Simulation summary

crystal; method; remark; result
Fm-3m HfN(100) on Pm-3m SrMg(100); r2SCAN+rVV10; -; "work per unit area to separate the interface into two free surfaces 1.53 J m⁻²; closest atomic contact across the interface 2.24 angstrom; ΔΦ (film relative to the substrate) -1.26 eV"
AlxGa1−xAs (x = 0.125)/ZnS1−xTex (x = 0.4375) (substrate: GaAs(110)); HSE06 with spin–orbit coupling; -; "valence band offset (first layer relative to the second layer) 0.493 eV; calculated energy gap of the first layer 1.441 eV; calculated energy gap of the second layer 2.202 eV"
tetragonal ZnSiAs2 (100)/cubic CuCl (100) interface, fit 2; r2SCAN+rVV10 with HSE06 band edges; this method missed its lab check; "valence band offset (film relative to the substrate) 0.80 eV; conduction band offset (film relative to the substrate) 0.13 eV"
Pm-3m ScAl3(100) on P42/mnm TiO2(100); r2SCAN+rVV10 with HSE06 band edges; this method failed a lab check: a barrier's change between two metals on one substrate; "n-type Schottky barrier height 0.47 eV; p-type Schottky barrier height 2.91 eV"